First-principles data

Q: What does GGA-PBEsol give for LaCu2Zn3 (P6/mmm)?
A: The average DOS within approximately ±0.2 eV of the Fermi level is 0.488 states/eV per atom, the modulus of rigidity (Hill average) is 46.37 GPa, the Young's modulus (Voigt–Reuss–Hill average) is 120.0 GPa, the second-order elastic constant C11 is 150.5 GPa, the second-order elastic constant C12 is 66.33 GPa and the second-order elastic constant C13 is 67.86 GPa.

Q: What does WC give for V3Cr (P4/mmm)?
A: The average DOS within approximately ±0.2 eV of the Fermi level is 1.416 states/eV per atom and the mean Fermi speed is 3.777 10⁵ m/s.

Task: estimate the WC result for Ti6AuAs2 (P-62m).
Answer: average DOS within approximately ±0.2 eV of the Fermi level 0.734 states/eV per atom

Task: estimate the LDA (VWN) result for Ni3Rh (Pm-3m).
Answer: average DOS within approximately ±0.2 eV of the Fermi level 1.871 states/eV per atom, mean Fermi speed 2.244 10⁵ m/s, spin polarisation in the vicinity of the Fermi level -36.99 % and max. atomic spin moment m_s 0.602 μ_B

Q: What does GGA-PBEsol give for BaPtSb2 (P2/m)?
A: The average DOS within approximately ±0.2 eV of the Fermi level is 0.161 states/eV per atom, the mean Fermi speed is 5.334 10⁵ m/s, the modulus of rigidity (Hill average) is 25.58 GPa, the Young's modulus (Voigt–Reuss–Hill average) is 66.01 GPa, the direction-averaged Drude plasma frequency is 2.540 eV and the (ρλ)_avg over directions is 53.75 10⁻¹⁶ Ω m².

Task: estimate the r2SCAN+D3(BJ) result for WRu3C4 (R3m).
Answer: average DOS within approximately ±0.2 eV of the Fermi level 0.455 states/eV per atom

Q: What does WC give for L12 titanium trialuminide?
A: The average DOS within approximately ±0.2 eV of the Fermi level is 0.600 states/eV per atom and the mean Fermi speed is 5.044 10⁵ m/s.

Task: estimate the DFT-LDA result for Ca2InGaP2 (P4mm) (at p = 3 GPa).
Answer: average DOS within approximately ±0.2 eV of the Fermi level 0.267 states/eV per atom

Task: estimate the DFT-LDA result for Al2B3As3Sb2 (Imm2) (at 16 GPa).
Answer: average DOS within approximately ±0.2 eV of the Fermi level 0.205 states/eV per atom

Task: estimate the vdW-DF-cx result for MoZn3 (Pmm2).
Answer: average DOS within approximately ±0.2 eV of the Fermi level 0.383 states/eV per atom and mean Fermi speed 4.315 10⁵ m/s

Q: What does OFR2 give for AgAl4 (R-3m)?
A: The average DOS within approximately ±0.2 eV of the Fermi level is 0.305 states/eV per atom.

Task: estimate the TM result for hexagonal tungsten monocarbide (P-6m2).
Answer: average DOS within approximately ±0.2 eV of the Fermi level 0.137 states/eV per atom